MgSiB4 (P6/mmm) by GGA-PBEsol -> density of states N(E) averaged over approximately EF ± 0.4 eV 0.158 states/eV per atom
Ti3C2Si (P63/mmc), at 1.5 GPa by r²SCAN+rVV10 -> density of states N(E) averaged over approximately EF ± 0.4 eV 0.297 states/eV per atom
orthorhombic B4 Co1 Ni7 (Amm2, #38), uniaxially strained by +2% along [001] by r²SCAN -> density of states N(E) averaged over approximately EF ± 0.4 eV 0.634 states/eV per atom, spin polarization near EF -9.61 %, largest on-site spin moment 1.184 μ_B
MnFeAu4Pd3 (P1) by r²SCAN -> density of states N(E) averaged over approximately EF ± 0.4 eV 0.479 states/eV per atom, spin polarization near EF -39.37 %, largest on-site spin moment 4.317 μ_B